Calculated properties

According to MACE-MPA-0 (machine-learned potential), In4BiSb3 (I4mm) has a formation energy referenced to the P4/nmm phases of InBi and InSb of 0.076 meV atom⁻¹.